Simulation summary

(CH3)2NNH2* on O-precovered Ru(0001), 9.8 O nm⁻², periodic surface cell of 1.02 square nanometres by RPBE//rev-vdW-DF2 (remark: the same calculation in rev-vdW-DF2 missed its lab check on clean surfaces) -> Ead (negative = bound) -0.46 eV, change in adsorbate binding energy from the clean surface (positive = weakened, negative = strengthened) 0.03 eV
hexafluoroacetylacetone (enol) adsorbed on bare hexagonal La2O3(0001), undissociated, 0.83 molecules/nm² by r2SCAN+rVV10 (remark: not checked against measurements) -> energy of adsorption, negative when adsorption is favorable -2.39 eV
NF3 on fluorinated anatase-phase TiO2(101) with terminal and bridging F densities of 5.2 and 5.2 nm⁻², undissociated, 0.86 molecules/nm² by ωB97M-V//r2SCAN+rVV10 (remark: not checked against measurements) -> energy of adsorption, negative when adsorption is favorable -0.21 eV
Al(CH3CH(CH2)CH3)3 adsorbed on Al-terminated RuAl(100) precovered with 2.5 (Cp) per nm², 1.61 nm² cell by RPBE//rev-vdW-DF2 (remark: the same calculation in rev-vdW-DF2 missed its lab check on clean surfaces) -> Ead (negative = bound) 0.64 eV